Calculated properties

| Crystal | System | Method | Remark | ¹⁷O quadrupolar coupling constant C_Q [MHz] | Quadrupolar asymmetry |
|---|---|---|---|---|---|
| InGaZnO4 in the amorphous state | O atom (of a hydroxyl; neighbours Zn at 1.99 Å (which has 4 O), Zn at 2.00 Å (4 O), In at 2.32 Å (4 O); H at 0.972 Å; 0.97 Å from the defect) at interstitial H (charge -1; as a hydroxyl; nearest metals Zn at 2.3 Å, Zn at 2.5 Å, Zn at 2.6 Å, In at 2.7 Å and Ga at 3.3 Å) | LAK on r2SCAN geometries | such values missed their lab check; a learned potential made the glass; it may ionize in a larger cell; metals trap two of the electrons, and in HSE06 such forms are almost never as stable as charge +1 | -6.61 | 0.47 |